formula & space group & theory & computed band gap [eV] & lab value \\
\hline
La4 Ni3 O10 & I4/mmm & HSE06 & 0.00 & - \\
As2 Ni4 Sb2 Zr3 & I$\bar{4}$2m & HSE06 & 0.77 & - \\
Ca2Zr3O8 & C2/m & HSE06 & 5.40 & - \\
KScO2 & P63/mmc & HSE06 & 5.48 & - \\
Fe2 Mo1 P12 & Pbcn & HSE06 & 0.64 & - \\
Ca2 Mg1 O6 Te1 & C2/m & HSE06 & 5.02 & - \\
Ba3 Br4 F4 Pb1 & P4mm & HSE06 & 4.88 & - \\
Cu1 Rh3 Zr4 & Pmmm & r2SCAN & 0.00 & - \\
Cd1 P2 Si1 & I$\bar{4}$2d & HSE06 & 2.00 & band gap = 2.2 eV (chalcopyrite, 298 K) \\
Ag1 C1 O5 Rb5 & Pmm2 & HSE06 & 2.47 & - \\
AcH3F6 & R3m & HSE06 & 9.48 & - \\
Li6Zr2O7 & C2/c & HSE06 & 5.71 & - \\
BaSr4O5 & C2/m & GW (G₀W₀@r2SCAN) & 5.12 & - \\
Ti1 Zr3 & Pmmn & r2SCAN & 0.00 & Ti0.25Zr0.75 (alloy, α (hcp), P63/mmc): band gap = 0 eV (a metal, no gap) \\
N1 O1 Ti4 & I4$_1$md & r2SCAN & 0.00 & - \\
S5 Si1 Y7 & Cmcm & HSE06 & 0.00 & - \\